Calculated properties

Crystal  Space group  Case  Functional  Remark  Result
PbAg<sub>2</sub>GeS<sub>4</sub>  Ama2  -  r²SCAN  -  theoretical density 5.68 g/cm3; decomposition energy ΔE<sub>d</sub> (compound minus competing phases) -2 meV per atom; cohesion energy 3.42 eV per atom
Ca2Nb2O7  Fd-3m  pair: Ca Nb  a learned potential  -  energy cost of the most favorable two-atom site exchange from a machine learning interatomic potential, in cells relaxed by that potential and not by DFT 0.50 eV; lowest alternative site-ordering energy with the crystal as zero, by MLIP on cells optimised with the MLIP and not DFT (smallest cells, or any cell when clearly below zero) 34 meV per atom
Cr<sub>3</sub>Fe<sub>3</sub>Li<sub>4</sub>Sb<sub>2</sub>O<sub>16</sub>  Cm  -  r²SCAN  -  ΔH<sub>f</sub> -2.03 eV per atom
InRuO4  P2/c  (010) surface  r²SCAN  -  specific surface energy 1.09 J/m2
MgPb<sub>2</sub>TeO<sub>6</sub>  Fm-3m  (110) facet  r²SCAN  about 1.2 eV less on a face of like energy; the crystal distorts in a learned potential  depth of the conduction band minimum below the vacuum level in semilocal DFT 3.00 eV; ionisation energy I at the semilocal level 6.51 eV
ZnMgS<sub>2</sub>  P-4m2  -  the study of doping limits (r2SCAN, against HSE06's band edges)  -  n-type doping limit below the conduction band minimum 0.02 eV; p-type doping limit above the VBM 0.19 eV; min(n-type doping limit below CBM, p-type doping limit above VBM) 0.02 eV
Al<sub>5</sub>Au<sub>3</sub>Zr<sub>2</sub>  Cmc2<sub>1</sub>  -  r2SCAN+rVV10  -  ΔH<sub>f</sub> -0.58 eV per atom
Mn<sub>3</sub>YBa<sub>2</sub>O<sub>8</sub>  P4/mmm  -  r²SCAN  -  modulus of rigidity 85 GPa; Young's modulus 215 GPa
Hf<sub>4</sub>UN<sub>6</sub>  Cmcm  (001) facet  r²SCAN  -  E<sub>vac</sub> − E<sub>F</sub> 2.75 eV
CdGaSbTe  R3m  -  HSE  -  calculated direct band gap 0.59 eV; calculated band gap in the presence of spin-orbit coupling 0.32 eV; theoretical density 5.61 g/cm3; decomposition energy ΔE<sub>d</sub> (compound minus competing phases) 45 meV per atom
PtTa<sub>2</sub>Se<sub>7</sub>  C2/m  (100) facet  r2SCAN+rVV10  -  E<sub>vac</sub> − E<sub>F</sub> 5.22 eV
Y<sub>10</sub>Ge<sub>3</sub>Si<sub>3</sub>  P-62m  -  r²SCAN  -  bulk modulus K 75 GPa